compound; case; functional; remark; Zn 2p3/2 CLS relative to the substrate component [eV]; initial-state contribution to the Zn 2p3/2 core-level shift relative to the substrate peak [eV]; Zn 2p3/2 core-level shift from the substrate line (final-state part only) [eV]
clean (101̄0) surface of wurtzite ZnO; "surface Zn atom (bonded to 3 O, and to N of the adsorbate; 0.1 Å above the adsorbate-free surface's top heavy atom; one of 2 alike) beside the adsorbed product of the step Zr(NMe2)4 → Zr(NMe2)3* + NMe2*, at a coverage of 0.75/nm²"; r2SCAN ΔSCF on r2SCAN+rVV10 geometries; "its lab check passed, but had no case like this; the product may have lower forms"; -0.03; 0.00; -0.03